Computed values

VInF3 [Pm-3m] by rMS-RPBEl => net magnetization 0.0 μ_B/atom
FeNi4Ge3 [P4/mmm] by DFT-PBEsol => net magnetization 0.4 μ_B/atom
Nb3Co2Al3 [P-62m] by DFT (LDA) => net magnetization 0.0 μ_B/atom
PdNi2Al [P4/mmm], at 2.5 GPa by r2SCAN+SOC => net magnetization 0.2 μ_B/atom
L12 CrPd3 [Pm-3m] by r2SCAN+SOC (remark: not the ground state) => net magnetization 0.8 μ_B/atom
MnAu2 [Immm], constrained to the MnPt2 lattice by PBEsol+SOC => net magnetization 1.3 μ_B/atom; vs measured: unstrained MnAu2 (tetragonal, I4/mmm): saturation moment per atom 1.16 μB (in a saturating field, field-induced ferromagnetic state, extrapolated to infinite field and 0 K, magnetization)
PdCo8 [I4/mmm] by DFT-PBEsol => net magnetization 1.5 μ_B/atom
ScVO2Br2 [Pmm2] by HISS => net magnetization 0.3 μ_B/atom
CoPtF6 [R-3], -1.6% biaxial strain in the (10-10) plane by DFT (r2SCAN) => net magnetization 0.4 μ_B/atom
Ag3Pd5Ni2 [Pm] by hybrid DFT (HSE06) => net magnetization 0.3 μ_B/atom
Sr2Co3O5 [Immm] by mBEEF => net magnetization 0.7 μ_B/atom
VPd2Pt [P4/mmm], -1.6% biaxial strain in the (100) plane by r2SCAN+SOC => net magnetization 0.3 μ_B/atom
PbOsF6 [R-3] by hybrid DFT (HSE06) => net magnetization 0.2 μ_B/atom
TaIrCoNi [I-4m2], constrained to the TaIrPtNi lattice by DFT-PBEsol => net magnetization 0.3 μ_B/atom
MgMn2Zn4O7 [R3m], constrained to the MgCd2Zn4O7 lattice by hybrid DFT (HSE06) => net magnetization 0.7 μ_B/atom
CaNi4O8 [R-3m], -0.5% axial strain in the [0001] direction by PBEsol+SOC => net magnetization 0.1 μ_B/atom